Computed values

compound, symmetry, theory, result
monoclinic Cr2Mg3F12, #14, DFT (r2SCAN), largest local moment 2.36 Bohr magnetons; magnetic polarization J 0.00 T; FM stabilisation energy against the most favourable competing order -4 meV per magnetic atom
ScGeSe, P4/nmm, hybrid DFT (HSE06), calculated band gap 0.0 eV